Calculated properties

MACE-MPA-0 (machine-learned potential) run on (0001) La8Ir3 surface (#148), t_film = 12.2 Å finished: surface energy γ = 0.61 J m-2
PBEsol run on Na2PtS2 (Immm), (010) surface, 9.9 Å film finished: surface energy γ = 0.52 J m-2
PBEsol run on (11-20) HgZn2Te3 surface (#156), t_film = 6.6 Å finished: surface energy γ = 0.27 J m-2
r2SCAN run on (010) ZrCuSn surface (#62), t_film = 6.5 Å finished: surface energy γ = 1.55 J m-2